Relaxed structures from a DFT study of Ti substituting for Al at the coincidence interface of Al3Sc(111) with two sheets of graphene

They can include metastable forms and reference structures, such as a clean host or a free molecule. Learned potentials proposed many of the starting structures, and made any amorphous part.

A periodic cell (Al53C64Sc18Ti, net moment 2 μB), relaxed in r2SCAN+rVV10 with the first 44 atoms held:
136
Lattice="8.6554 4.9972 0 -8.6554 4.9972 0 0 0 22.6063" pbc="T T T"
C -0.731 1.244 16.466
C 2.155 1.244 16.472
C -2.894 2.493 16.453
C -0.009 2.493 16.47
C 1.433 2.492 16.475
C 4.319 2.493 16.47
C -5.058 3.741 16.466
C -2.172 3.741 16.467
C -0.73 3.742 16.472
C 2.155 3.742 16.477
C 3.598 3.743 16.466
C 6.482 3.743 16.467
C -7.221 4.992 16.475
C -4.337 4.991 16.477
C -2.893 4.991 16.479
C -0.01 4.992 16.477
C 1.433 4.992 16.479
C 4.319 4.992 16.453
C 5.761 4.992 16.453
C 8.646 4.992 16.477
C -5.058 6.242 16.475
C -2.172 6.242 16.477
C -0.73 6.241 16.475
C 2.155 6.242 16.467
C 3.598 6.241 16.453
C 6.482 6.241 16.453
C -2.894 7.49 16.472
C -0.008 7.489 16.477
C 1.434 7.49 16.472
C 4.319 7.49 16.453
C -0.73 8.739 16.479
C 2.155 8.739 16.47
Al -2.2 2.061 20.087
Al 0.738 2.064 20.078
Al -6.503 4.604 20.078
Al -0.728 4.604 20.079
Al 5.04 4.607 20.087
Al -5.081 7.057 20.078
Al -2.149 7.057 20.079
Al 0.686 7.061 20.079
Al 3.625 7.058 20.087
Sc -3.615 4.575 20.22
Sc 2.155 4.575 20.22
Sc 7.925 4.575 20.22
Al -0.735 1.253 2.304
Sc 2.148 1.252 2.307
Al -5.061 3.755 2.305
Al -2.177 3.758 2.312
Al 0.703 3.756 2.316
Al 3.591 3.753 2.302
Al 6.476 3.754 2.31
Al -3.623 6.252 2.308
Sc -0.742 6.254 2.302
Al 2.145 6.255 2.315
Sc 5.036 6.254 2.306
Al 0.703 8.746 2.312
Al -2.171 2.096 4.659
Al 0.713 2.092 4.669
Al 3.598 2.084 4.675
Al -6.508 4.578 4.66
Sc -3.628 4.585 4.673
Al -0.721 4.609 4.71
Sc 2.168 4.578 4.664
Al 5.044 4.583 4.676
Sc 7.919 4.596 4.673
Al -2.176 7.084 4.676
Al 0.694 7.062 4.708
Al 3.595 7.079 4.671
Sc -0.744 2.891 7.009
Sc 5.042 2.918 7.022
Sc 2.175 7.943 7.008
Al 0.69 0.405 7.064
Al -3.614 2.948 7.061
Al 2.145 2.962 7.067
Al -5.022 5.413 7.059
Al -2.162 5.414 7.074
Ti 0.711 5.419 7.121
Al 3.558 5.408 7.065
Al 6.504 5.388 7.06
Al -0.721 7.911 7.074
Sc -6.486 6.224 9.364
Sc 5.071 6.255 9.364
Al -0.703 1.236 9.499
Al -5.028 3.739 9.502
Al 0.77 3.723 9.467
Al -2.197 3.773 9.512
Al 3.573 3.766 9.495
Al 6.534 3.802 9.484
Al -3.632 6.187 9.487
Al 2.212 6.217 9.46
Sc -0.742 6.258 9.466
Al 0.682 8.764 9.504
C 0.067 0.141 13.131
C -2.095 1.39 13.117
C 0.788 1.39 13.12
C 2.231 1.391 13.111
C -4.261 2.641 13.117
C -1.374 2.64 13.123
C 0.067 2.64 13.125
C 2.953 2.641 13.118
C 4.395 2.64 13.124
C -6.424 3.889 13.127
C -3.539 3.889 13.125
C -2.097 3.889 13.126
C 0.79 3.888 13.128
C 2.231 3.89 13.129
C 5.117 3.889 13.124
C 6.559 3.889 13.132
C -5.702 5.137 13.118
C -4.26 5.138 13.126
C -1.375 5.138 13.13
C 0.068 5.138 13.131
C 2.952 5.138 13.128
C 4.394 5.138 13.117
C 7.281 5.138 13.129
C -3.539 6.387 13.128
C -2.096 6.388 13.133
C 0.789 6.388 13.134
C 2.232 6.388 13.131
C 5.117 6.388 13.108
C -1.375 7.637 13.137
C 0.067 7.637 13.139
C 2.952 7.637 13.126
C 0.789 8.886 13.134
Al 0.732 0.432 22.518
Al -3.619 2.888 22.521
Al 2.151 2.885 22.521
Al -5.081 5.426 22.519
Al -2.154 5.43 22.518
Al 0.69 5.426 22.521
Al 3.618 5.43 22.52
Al 6.461 5.427 22.52
Al -0.735 7.884 22.519
Sc -0.732 2.919 22.584
Sc 5.036 2.916 22.579
Sc 2.15 7.912 22.584

A periodic cell (Al53C64Sc18Ti, net moment 1.9 μB), relaxed in r2SCAN+rVV10 with the first 44 atoms held:
136
Lattice="8.6554 4.9972 0 -8.6554 4.9972 0 0 0 22.6063" pbc="T T T"
C -0.731 1.244 16.466
C 2.155 1.244 16.472
C -2.894 2.493 16.453
C -0.009 2.493 16.47
C 1.433 2.492 16.475
C 4.319 2.493 16.47
C -5.058 3.741 16.466
C -2.172 3.741 16.467
C -0.73 3.742 16.472
C 2.155 3.742 16.477
C 3.598 3.743 16.466
C 6.482 3.743 16.467
C -7.221 4.992 16.475
C -4.337 4.991 16.477
C -2.893 4.991 16.479
C -0.01 4.992 16.477
C 1.433 4.992 16.479
C 4.319 4.992 16.453
C 5.761 4.992 16.453
C 8.646 4.992 16.477
C -5.058 6.242 16.475
C -2.172 6.242 16.477
C -0.73 6.241 16.475
C 2.155 6.242 16.467
C 3.598 6.241 16.453
C 6.482 6.241 16.453
C -2.894 7.49 16.472
C -0.008 7.489 16.477
C 1.434 7.49 16.472
C 4.319 7.49 16.453
C -0.73 8.739 16.479
C 2.155 8.739 16.47
Al -2.2 2.061 20.087
Al 0.738 2.064 20.078
Al -6.503 4.604 20.078
Al -0.728 4.604 20.079
Al 5.04 4.607 20.087
Al -5.081 7.057 20.078
Al -2.149 7.057 20.079
Al 0.686 7.061 20.079
Al 3.625 7.058 20.087
Sc -3.615 4.575 20.22
Sc 2.155 4.575 20.22
Sc 7.925 4.575 20.22
Sc -0.731 2.915 0.004
Sc 5.039 2.916 0.002
Sc 2.153 7.913 0.002
Sc 2.153 1.255 2.341
Al -5.061 3.755 2.343
Al -2.178 3.751 2.347
Al 0.708 3.75 2.348
Al 3.591 3.755 2.342
Al 6.48 3.756 2.348
Al -3.618 6.247 2.341
Sc -0.734 6.25 2.342
Al 2.15 6.248 2.341
Sc 5.035 6.252 2.341
Al 0.705 8.754 2.346
Al -0.734 1.254 2.351
Al -2.175 2.095 4.726
Al 0.706 2.094 4.727
Al 3.595 2.09 4.719
Al -6.508 4.595 4.726
Sc -3.622 4.586 4.719
Al -0.735 4.582 4.735
Sc 2.15 4.586 4.72
Al 5.037 4.594 4.727
Sc 7.92 4.595 4.734
Al -2.178 7.086 4.717
Al 0.708 7.087 4.716
Al 3.593 7.087 4.72
Al 0.689 0.417 7.144
Al -3.619 2.944 7.13
Sc -0.737 2.905 7.124
Al 2.145 2.945 7.131
Sc 5.044 2.923 7.067
Al -5.048 5.414 7.125
Al -2.199 5.402 7.123
Al 0.724 5.402 7.123
Al 3.572 5.413 7.126
Al 6.491 5.415 7.144
Al -0.737 7.943 7.109
Sc 2.138 7.92 7.066
Sc -0.739 6.287 9.424
Sc 2.131 1.284 9.48
Al -5.049 3.791 9.513
Al 3.571 3.793 9.514
Al 6.527 3.845 9.534
Al -3.61 6.236 9.549
Al 2.134 6.235 9.549
Sc 5.048 6.281 9.481
Al 0.652 8.844 9.533
Al -2.23 3.776 9.552
Al 0.754 3.777 9.552
Ti -0.736 1.347 10.713
C -0.009 0.067 12.898
C -2.177 1.323 12.863
C 0.716 1.324 12.863
C 2.164 1.323 12.919
C -1.453 2.58 12.892
C -0.009 2.58 12.892
C 7.203 5.065 12.896
C 5.029 6.321 12.917
C -4.341 2.574 12.97
C 2.879 2.574 12.971
C 4.319 2.572 13.011
C -6.502 3.819 12.994
C -3.615 3.826 12.993
C -2.179 3.832 12.97
C 0.718 3.832 12.971
C 2.154 3.825 12.994
C 5.04 3.82 12.993
C 6.477 3.813 12.975
C -5.776 5.071 12.971
C -4.336 5.072 13.012
C -1.453 5.073 13.017
C -0.008 5.073 13.018
C 2.875 5.073 13.011
C 4.314 5.071 12.97
C -3.615 6.321 13.025
C -2.175 6.321 13.039
C 0.713 6.321 13.039
C 2.153 6.321 13.025
C -1.453 7.57 13.02
C -0.008 7.569 13.02
C 2.875 7.57 13.011
C 0.717 8.811 12.977
Al 0.732 0.432 22.536
Al -3.617 2.888 22.538
Al 2.153 2.888 22.537
Al -5.079 5.426 22.536
Al -2.151 5.428 22.535
Al 0.69 5.427 22.535
Al 3.616 5.427 22.536
Al 6.461 5.427 22.537
Al -0.732 7.885 22.538

A periodic cell (Al53C64Sc18Ti, net moment 2.6 μB), relaxed in r2SCAN+rVV10 with the first 44 atoms held:
136
Lattice="8.6554 4.9972 0 -8.6554 4.9972 0 0 0 22.6063" pbc="T T T"
C -0.731 1.244 16.466
C 2.155 1.244 16.472
C -2.894 2.493 16.453
C -0.009 2.493 16.47
C 1.433 2.492 16.475
C 4.319 2.493 16.47
C -5.058 3.741 16.466
C -2.172 3.741 16.467
C -0.73 3.742 16.472
C 2.155 3.742 16.477
C 3.598 3.743 16.466
C 6.482 3.743 16.467
C -7.221 4.992 16.475
C -4.337 4.991 16.477
C -2.893 4.991 16.479
C -0.01 4.992 16.477
C 1.433 4.992 16.479
C 4.319 4.992 16.453
C 5.761 4.992 16.453
C 8.646 4.992 16.477
C -5.058 6.242 16.475
C -2.172 6.242 16.477
C -0.73 6.241 16.475
C 2.155 6.242 16.467
C 3.598 6.241 16.453
C 6.482 6.241 16.453
C -2.894 7.49 16.472
C -0.008 7.489 16.477
C 1.434 7.49 16.472
C 4.319 7.49 16.453
C -0.73 8.739 16.479
C 2.155 8.739 16.47
Al -2.2 2.061 20.087
Al 0.738 2.064 20.078
Al -6.503 4.604 20.078
Al -0.728 4.604 20.079
Al 5.04 4.607 20.087
Al -5.081 7.057 20.078
Al -2.149 7.057 20.079
Al 0.686 7.061 20.079
Al 3.625 7.058 20.087
Sc -3.615 4.575 20.22
Sc 2.155 4.575 20.22
Sc 7.925 4.575 20.22
Al -0.738 1.254 2.31
Sc 2.151 1.256 2.314
Al -5.062 3.755 2.313
Al -2.184 3.755 2.312
Al 0.705 3.755 2.312
Al 3.588 3.753 2.319
Al 6.477 3.752 2.32
Sc 5.034 6.249 2.31
Al -3.622 6.251 2.322
Sc -0.74 6.253 2.313
Al 2.148 6.251 2.309
Al 0.703 8.753 2.31
Al -2.181 2.087 4.669
Al 0.704 2.093 4.67
Al 3.59 2.09 4.691
Al -6.505 4.595 4.678
Sc -3.625 4.585 4.692
Al -0.744 4.595 4.677
Sc 2.137 4.593 4.677
Al 5.03 4.584 4.685
Sc 7.923 4.593 4.677
Al -2.184 7.086 4.692
Al 0.703 7.09 4.669
Al 3.588 7.084 4.671
Sc -0.747 2.922 7.001
Sc 2.147 7.918 6.999
Al 0.692 0.419 7.066
Al -3.626 2.943 7.063
Sc 5.028 2.924 7.06
Al 2.134 2.954 7.061
Al -5.028 5.414 7.128
Al -2.23 5.414 7.13
Al 0.707 5.419 7.066
Al 3.553 5.413 7.069
Al 6.501 5.414 7.069
Al -0.734 7.951 7.061
Sc 2.123 1.284 9.402
Sc -0.727 6.28 9.405
Sc 5.026 6.27 9.367
Al -0.763 1.252 9.491
Al -5.047 3.796 9.472
Al -2.21 3.8 9.479
Al 0.7 3.792 9.484
Al 3.489 3.811 9.461
Al 6.561 3.812 9.467
Al 2.162 6.253 9.495
Al 0.697 8.791 9.478
Ti -3.631 6.328 9.603
C 0.153 0.218 13.118
C -2.009 1.468 13.104
C 0.874 1.468 13.105
C 2.317 1.468 13.092
C -4.175 2.719 13.098
C -1.288 2.718 13.111
C 0.153 2.718 13.112
C 3.039 2.719 13.093
C 4.481 2.72 13.084
C -6.339 3.966 13.114
C -3.451 3.966 13.1
C -2.01 3.966 13.108
C 0.876 3.967 13.117
C 2.317 3.968 13.111
C 5.204 3.967 13.098
C 6.646 3.967 13.11
C -5.617 5.214 13.094
C -4.175 5.214 13.084
C -1.287 5.215 13.11
C 0.154 5.216 13.121
C 3.038 5.216 13.108
C 4.481 5.215 13.096
C 7.368 5.216 13.115
C -3.452 6.465 13.071
C -2.008 6.465 13.092
C 0.876 6.465 13.123
C 2.317 6.465 13.117
C 5.204 6.465 13.092
C -1.287 7.715 13.113
C 0.154 7.715 13.126
C 3.039 7.715 13.109
C 0.875 8.964 13.123
Al 0.732 0.431 22.521
Al -3.619 2.889 22.523
Al 2.153 2.887 22.521
Al -5.081 5.427 22.522
Al -2.155 5.429 22.521
Al 0.688 5.426 22.522
Al 3.617 5.427 22.521
Al 6.459 5.426 22.522
Al -0.736 7.884 22.522
Sc -0.732 2.915 22.583
Sc 5.037 2.916 22.594
Sc 2.151 7.913 22.582

A slab (Al53C64Sc18Ti), relaxed in r2SCAN+rVV10 with the first 44 atoms held:
136
Lattice="8.6554 4.9972 0 -8.6554 4.9972 0 0 0 32.02" pbc="T T F"
C -2.894 2.493 9.842
C 4.319 4.992 9.841
C 5.761 4.992 9.842
C 3.598 6.241 9.842
C 6.482 6.241 9.841
C 4.319 7.49 9.841
C -0.731 1.244 9.855
C 2.155 1.244 9.86
C -0.009 2.493 9.859
C 1.433 2.492 9.864
C 4.319 2.493 9.859
C -5.058 3.741 9.855
C -2.172 3.741 9.856
C -0.73 3.742 9.86
C 2.155 3.742 9.866
C 3.598 3.743 9.855
C 6.482 3.743 9.856
C -7.221 4.992 9.864
C -4.337 4.991 9.866
C -2.893 4.991 9.867
C -0.01 4.992 9.865
C 1.433 4.992 9.867
C 8.646 4.992 9.866
C -5.058 6.242 9.864
C -2.172 6.242 9.865
C -0.73 6.241 9.863
C 2.155 6.242 9.856
C -2.894 7.49 9.86
C -0.008 7.489 9.865
C 1.434 7.49 9.86
C -0.73 8.739 9.867
C 2.155 8.739 9.859
Al -2.2 2.061 13.476
Al 0.738 2.064 13.467
Al -6.503 4.604 13.467
Al -0.728 4.604 13.467
Al 5.04 4.607 13.476
Al -5.081 7.057 13.467
Al -2.149 7.057 13.467
Al 0.686 7.061 13.467
Al 3.625 7.058 13.476
Sc -3.615 4.575 13.609
Sc 2.155 4.575 13.609
Sc 7.925 4.575 13.609
C 0.064 0.081 6.485
C -2.1 1.331 6.483
C 0.785 1.33 6.485
C 2.228 1.331 6.485
C -4.264 2.58 6.483
C -1.379 2.579 6.484
C 0.064 2.58 6.485
C 2.948 2.579 6.485
C 4.392 2.58 6.485
C -6.427 3.829 6.485
C -3.543 3.829 6.484
C -2.1 3.829 6.484
C 0.785 3.829 6.485
C 2.228 3.829 6.485
C 5.112 3.829 6.484
C 6.556 3.829 6.484
C -5.707 5.078 6.485
C -4.264 5.078 6.485
C -1.379 5.078 6.485
C 0.064 5.078 6.485
C 2.948 5.078 6.484
C 4.392 5.078 6.483
C 7.276 5.078 6.484
C -3.543 6.327 6.485
C -2.1 6.328 6.485
C 0.785 6.327 6.485
C 2.228 6.328 6.484
C 5.112 6.327 6.482
C -1.379 7.577 6.485
C 0.064 7.577 6.485
C 2.948 7.577 6.484
C 0.785 8.826 6.485
Al 0.73 0.432 15.909
Al -3.62 2.886 15.913
Al 2.15 2.888 15.911
Al -5.083 5.428 15.91
Al -2.152 5.431 15.91
Al 0.689 5.427 15.908
Al 3.616 5.428 15.91
Al 6.459 5.426 15.909
Al -0.734 7.886 15.912
Sc -0.735 2.917 15.973
Sc 5.035 2.914 15.976
Sc 2.151 7.916 15.975
Al -0.736 1.254 18.308
Sc 2.143 1.257 18.304
Al 3.588 3.748 18.313
Al -5.069 3.757 18.313
Al -2.179 3.753 18.302
Al 0.709 3.754 18.309
Al 6.481 3.756 18.303
Al 2.149 6.248 18.302
Sc 5.033 6.249 18.304
Al -3.627 6.254 18.312
Sc -0.735 6.253 18.302
Al 0.708 8.755 18.312
Al -2.174 2.084 20.676
Al 0.71 2.087 20.681
Al -6.484 4.613 20.725
Sc -3.598 4.575 20.653
Al -0.728 4.585 20.677
Sc 2.148 4.592 20.678
Al 5.032 4.58 20.658
Sc 7.915 4.588 20.677
Al -5.076 7.053 20.724
Al -2.179 7.085 20.666
Al 0.712 7.093 20.657
Al 3.591 7.09 20.665
Sc -0.741 2.924 23.025
Al -3.646 2.966 23.049
Sc 5.06 2.962 23.008
Al -2.225 5.423 23.047
Sc 2.126 7.88 23.008
Al 2.166 2.906 23.085
Al -7.926 5.416 23.085
Ti -5.053 5.416 23.14
Al 0.725 5.388 23.06
Al 3.564 5.404 23.063
Al 6.513 5.42 23.059
Al -0.737 7.952 23.059
Sc 5.034 6.236 25.348
Sc -0.72 6.268 25.347
Al -3.589 6.24 25.448
Al -0.768 1.212 25.509
Sc 2.108 1.282 25.47
Al -5.035 3.737 25.45
Al -2.232 3.787 25.498
Al 0.734 3.808 25.507
Al 3.556 3.77 25.528
Al 6.496 3.756 25.517
Al 2.16 6.24 25.515
Al 0.678 8.778 25.535

A slab (Al53C64Sc18Ti), relaxed in r2SCAN+rVV10 with the first 44 atoms held:
136
Lattice="8.6554 4.9972 0 -8.6554 4.9972 0 0 0 32.02" pbc="T T F"
C -2.894 2.493 9.842
C 4.319 4.992 9.841
C 5.761 4.992 9.842
C 3.598 6.241 9.842
C 6.482 6.241 9.841
C 4.319 7.49 9.841
C -0.731 1.244 9.855
C 2.155 1.244 9.86
C -0.009 2.493 9.859
C 1.433 2.492 9.864
C 4.319 2.493 9.859
C -5.058 3.741 9.855
C -2.172 3.741 9.856
C -0.73 3.742 9.86
C 2.155 3.742 9.866
C 3.598 3.743 9.855
C 6.482 3.743 9.856
C -7.221 4.992 9.864
C -4.337 4.991 9.866
C -2.893 4.991 9.867
C -0.01 4.992 9.865
C 1.433 4.992 9.867
C 8.646 4.992 9.866
C -5.058 6.242 9.864
C -2.172 6.242 9.865
C -0.73 6.241 9.863
C 2.155 6.242 9.856
C -2.894 7.49 9.86
C -0.008 7.489 9.865
C 1.434 7.49 9.86
C -0.73 8.739 9.867
C 2.155 8.739 9.859
Al -2.2 2.061 13.476
Al 0.738 2.064 13.467
Al -6.503 4.604 13.467
Al -0.728 4.604 13.467
Al 5.04 4.607 13.476
Al -5.081 7.057 13.467
Al -2.149 7.057 13.467
Al 0.686 7.061 13.467
Al 3.625 7.058 13.476
Sc -3.615 4.575 13.609
Sc 2.155 4.575 13.609
Sc 7.925 4.575 13.609
C -2.098 1.245 6.482
C 0.786 1.244 6.483
C -4.262 2.494 6.481
C -1.378 2.493 6.482
C 0.065 2.494 6.483
C 2.95 2.494 6.483
C -6.426 3.743 6.483
C -3.542 3.743 6.482
C -2.098 3.743 6.483
C 0.786 3.743 6.483
C 2.229 3.743 6.483
C 5.114 3.743 6.482
C -8.59 4.992 6.483
C -5.706 4.992 6.483
C -4.262 4.992 6.483
C -1.378 4.992 6.483
C 0.065 4.992 6.483
C 2.95 4.992 6.482
C 4.393 4.992 6.481
C 7.278 4.992 6.482
C -6.426 6.242 6.484
C -3.542 6.241 6.483
C -2.098 6.242 6.483
C 0.786 6.241 6.483
C 2.229 6.242 6.482
C 5.114 6.241 6.481
C -4.262 7.491 6.483
C -1.378 7.491 6.483
C 0.065 7.491 6.483
C 2.95 7.491 6.482
C -2.098 8.74 6.483
C 0.786 8.74 6.483
Al 0.73 0.432 15.909
Al -3.618 2.888 15.911
Al 2.151 2.889 15.91
Al -5.083 5.427 15.909
Al -2.153 5.429 15.909
Al 0.687 5.427 15.907
Al 3.617 5.428 15.909
Al 6.459 5.429 15.908
Al -0.733 7.885 15.911
Sc -0.733 2.916 15.977
Sc 5.039 2.917 15.968
Sc 2.152 7.913 15.969
Al -0.737 1.254 18.308
Sc 2.148 1.255 18.301
Al -5.061 3.756 18.305
Al -2.179 3.754 18.312
Al 0.707 3.755 18.31
Al 3.592 3.753 18.304
Al 6.479 3.754 18.306
Al -3.621 6.25 18.304
Sc -0.736 6.249 18.305
Al 2.151 6.251 18.305
Sc 5.035 6.254 18.305
Al 0.707 8.751 18.304
Al -2.183 2.095 20.677
Al 0.703 2.094 20.667
Al 3.589 2.094 20.664
Al -6.51 4.589 20.665
Sc -3.63 4.594 20.679
Al -0.742 4.591 20.678
Sc 2.153 4.593 20.673
Al 5.036 4.585 20.664
Sc 7.918 4.583 20.673
Al -2.178 7.081 20.671
Al 0.71 7.088 20.663
Al 3.598 7.091 20.669
Sc -0.728 2.921 23.017
Sc 5.029 2.925 22.998
Al 6.494 5.407 23.049
Sc 2.147 7.928 23
Al 0.683 0.404 23.065
Al -3.599 2.976 23.114
Al 2.157 2.959 23.066
Al -5.05 5.415 23.064
Al -2.209 5.381 23.113
Al 0.733 5.416 23.052
Al 3.584 5.421 23.052
Al -0.739 7.934 23.053
Sc 2.143 1.265 25.359
Sc 5.031 6.246 25.367
Sc -0.724 6.268 25.369
Al -0.764 1.21 25.49
Ti -2.136 3.734 25.548
Al -5.023 3.755 25.499
Al 0.737 3.812 25.497
Al 3.558 3.752 25.5
Al 6.497 3.754 25.478
Al -3.6 6.229 25.5
Al 2.163 6.244 25.478
Al 0.694 8.789 25.5

A slab (Al54C64Sc18), relaxed in r2SCAN+rVV10 with the first 44 atoms held:
136
Lattice="8.6554 4.9972 0 -8.6554 4.9972 0 0 0 32.02" pbc="T T F"
C -2.894 2.493 9.842
C 4.319 4.992 9.841
C 5.761 4.992 9.842
C 3.598 6.241 9.842
C 6.482 6.241 9.841
C 4.319 7.49 9.841
C -0.731 1.244 9.855
C 2.155 1.244 9.86
C -0.009 2.493 9.859
C 1.433 2.492 9.864
C 4.319 2.493 9.859
C -5.058 3.741 9.855
C -2.172 3.741 9.856
C -0.73 3.742 9.86
C 2.155 3.742 9.866
C 3.598 3.743 9.855
C 6.482 3.743 9.856
C -7.221 4.992 9.864
C -4.337 4.991 9.866
C -2.893 4.991 9.867
C -0.01 4.992 9.865
C 1.433 4.992 9.867
C 8.646 4.992 9.866
C -5.058 6.242 9.864
C -2.172 6.242 9.865
C -0.73 6.241 9.863
C 2.155 6.242 9.856
C -2.894 7.49 9.86
C -0.008 7.489 9.865
C 1.434 7.49 9.86
C -0.73 8.739 9.867
C 2.155 8.739 9.859
Al -2.2 2.061 13.476
Al 0.738 2.064 13.467
Al -6.503 4.604 13.467
Al -0.728 4.604 13.467
Al 5.04 4.607 13.476
Al -5.081 7.057 13.467
Al -2.149 7.057 13.467
Al 0.686 7.061 13.467
Al 3.625 7.058 13.476
Sc -3.615 4.575 13.609
Sc 2.155 4.575 13.609
Sc 7.925 4.575 13.609
C 0.768 1.122 6.483
C -1.396 2.371 6.481
C 0.047 2.372 6.482
C 2.932 2.371 6.482
C -3.56 3.621 6.481
C -2.116 3.621 6.482
C 0.768 3.621 6.482
C 2.211 3.621 6.483
C 5.096 3.621 6.482
C -5.724 4.87 6.482
C -4.28 4.87 6.482
C -1.396 4.87 6.482
C 0.047 4.87 6.483
C 2.932 4.87 6.482
C 4.375 4.87 6.481
C 7.26 4.87 6.482
C -6.444 6.119 6.483
C -3.56 6.119 6.483
C -2.116 6.119 6.483
C 0.768 6.119 6.482
C 2.211 6.12 6.482
C 5.096 6.119 6.48
C 6.539 6.12 6.481
C -4.28 7.369 6.482
C -1.396 7.369 6.483
C 0.047 7.369 6.483
C 2.932 7.369 6.481
C 4.375 7.369 6.481
C -2.116 8.618 6.482
C 0.768 8.618 6.483
C 2.211 8.618 6.482
C 0.047 9.867 6.483
Al 0.732 0.431 15.909
Al -3.618 2.888 15.911
Al 2.152 2.887 15.91
Al -5.081 5.427 15.909
Al -2.153 5.428 15.909
Al 0.689 5.427 15.909
Al 3.617 5.428 15.909
Al 6.46 5.426 15.91
Al -0.733 7.884 15.91
Sc -0.732 2.916 15.972
Sc 5.037 2.916 15.972
Sc 2.152 7.913 15.972
Al -0.735 1.254 18.307
Sc 2.15 1.254 18.301
Al -5.062 3.753 18.309
Al -2.18 3.754 18.308
Al 0.708 3.753 18.309
Al 3.59 3.754 18.308
Al 6.478 3.753 18.309
Al -3.62 6.251 18.307
Sc -0.735 6.251 18.301
Al 2.15 6.251 18.308
Sc 5.036 6.251 18.301
Al 0.705 8.751 18.307
Al -2.179 2.09 20.669
Al 0.709 2.09 20.67
Al 3.591 2.09 20.669
Al -6.507 4.589 20.67
Sc -3.622 4.59 20.677
Al -0.737 4.589 20.67
Sc 2.148 4.59 20.677
Al 5.034 4.589 20.67
Sc 7.919 4.59 20.677
Al -2.176 7.087 20.67
Al 0.706 7.088 20.669
Al 3.594 7.087 20.67
Sc -0.738 2.927 23.008
Sc 5.032 2.927 23.008
Sc 2.147 7.925 23.008
Al 0.681 0.415 23.068
Al -3.623 2.957 23.067
Al 2.147 2.958 23.067
Al -5.045 5.413 23.068
Al -2.203 5.412 23.068
Al 0.726 5.413 23.068
Al 3.566 5.412 23.068
Al 6.496 5.413 23.068
Al -0.739 7.954 23.067
Sc 2.144 1.268 25.352
Sc -0.741 6.266 25.352
Sc 5.029 6.265 25.352
Al -0.74 1.243 25.521
Al -5.045 3.779 25.52
Al -2.206 3.779 25.52
Al 0.725 3.779 25.52
Al 3.564 3.779 25.52
Al 6.495 3.779 25.52
Al -3.625 6.24 25.52
Al 2.145 6.24 25.52
Al 0.679 8.776 25.52

A slab (Al53C64Sc18Ti, net moment 2.1 μB), relaxed in r2SCAN+rVV10 with the first 44 atoms held:
136
Lattice="8.6554 4.9972 0 -8.6554 4.9972 0 0 0 32.02" pbc="T T F"
C -2.894 2.493 9.842
C 4.319 4.992 9.841
C 5.761 4.992 9.842
C 3.598 6.241 9.842
C 6.482 6.241 9.841
C 4.319 7.49 9.841
C -0.731 1.244 9.855
C 2.155 1.244 9.86
C -0.009 2.493 9.859
C 1.433 2.492 9.864
C 4.319 2.493 9.859
C -5.058 3.741 9.855
C -2.172 3.741 9.856
C -0.73 3.742 9.86
C 2.155 3.742 9.866
C 3.598 3.743 9.855
C 6.482 3.743 9.856
C -7.221 4.992 9.864
C -4.337 4.991 9.866
C -2.893 4.991 9.867
C -0.01 4.992 9.865
C 1.433 4.992 9.867
C 8.646 4.992 9.866
C -5.058 6.242 9.864
C -2.172 6.242 9.865
C -0.73 6.241 9.863
C 2.155 6.242 9.856
C -2.894 7.49 9.86
C -0.008 7.489 9.865
C 1.434 7.49 9.86
C -0.73 8.739 9.867
C 2.155 8.739 9.859
Al -2.2 2.061 13.476
Al 0.738 2.064 13.467
Al -6.503 4.604 13.467
Al -0.728 4.604 13.467
Al 5.04 4.607 13.476
Al -5.081 7.057 13.467
Al -2.149 7.057 13.467
Al 0.686 7.061 13.467
Al 3.625 7.058 13.476
Sc -3.615 4.575 13.609
Sc 2.155 4.575 13.609
Sc 7.925 4.575 13.609
C 0.062 0.086 6.486
C -2.102 1.335 6.484
C 0.783 1.335 6.486
C 2.226 1.335 6.486
C -4.266 2.584 6.484
C -1.381 2.584 6.484
C 0.062 2.584 6.485
C 2.947 2.584 6.486
C 4.39 2.584 6.485
C -6.429 3.834 6.485
C -3.545 3.833 6.485
C -2.102 3.834 6.485
C 0.783 3.833 6.486
C 2.226 3.834 6.486
C 5.11 3.833 6.484
C 6.554 3.834 6.485
C -5.709 5.083 6.486
C -4.266 5.083 6.486
C -1.381 5.083 6.486
C 0.062 5.083 6.486
C 2.947 5.083 6.485
C 4.39 5.083 6.484
C 7.274 5.083 6.485
C -3.545 6.332 6.486
C -2.102 6.332 6.486
C 0.783 6.332 6.485
C 2.226 6.332 6.485
C 5.11 6.332 6.483
C -1.381 7.581 6.485
C 0.062 7.582 6.486
C 2.946 7.581 6.484
C 0.783 8.831 6.486
Al 0.731 0.432 15.908
Al -3.619 2.886 15.913
Al 2.151 2.888 15.91
Al -5.081 5.426 15.911
Al -2.152 5.43 15.91
Al 0.69 5.428 15.909
Al 3.617 5.428 15.909
Al 6.46 5.426 15.91
Al -0.734 7.885 15.911
Sc -0.733 2.917 15.97
Sc 5.035 2.914 15.976
Sc 2.152 7.916 15.975
Al -0.737 1.255 18.307
Sc 2.143 1.257 18.3
Al 3.588 3.749 18.312
Al -5.067 3.756 18.315
Al -2.178 3.753 18.301
Al 0.707 3.755 18.309
Al 6.48 3.755 18.305
Al 2.15 6.25 18.304
Sc 5.033 6.248 18.306
Al -3.625 6.254 18.314
Sc -0.734 6.254 18.304
Al 0.708 8.755 18.311
Al -2.171 2.084 20.675
Al 0.709 2.087 20.675
Al -6.491 4.608 20.71
Sc -3.601 4.577 20.664
Al -0.726 4.583 20.676
Sc 2.15 4.596 20.675
Al 5.033 4.578 20.662
Sc 7.913 4.585 20.674
Al -5.075 7.062 20.709
Al -2.175 7.079 20.672
Al 0.715 7.094 20.66
Al 3.598 7.09 20.67
Sc -0.728 2.918 23.025
Sc 5.06 2.946 23.017
Sc 2.141 7.888 23.017
Al 2.165 2.915 23.072
Al -3.624 2.961 23.067
Al -7.933 5.413 23.072
Ti -5.055 5.417 23.122
Al -2.21 5.408 23.065
Al 0.735 5.388 23.061
Al 3.573 5.402 23.066
Al 6.519 5.413 23.06
Al -0.73 7.946 23.062
Sc 2.143 1.262 25.437
Sc 5.053 6.226 25.352
Sc -0.701 6.257 25.351
Al -0.746 1.194 25.501
Al -5.005 3.726 25.486
Al -2.194 3.766 25.508
Al 0.76 3.799 25.5
Al 3.57 3.764 25.53
Al -3.565 6.221 25.482
Al 2.181 6.236 25.522
Al -2.145 8.738 25.523
Al 0.691 8.77 25.534
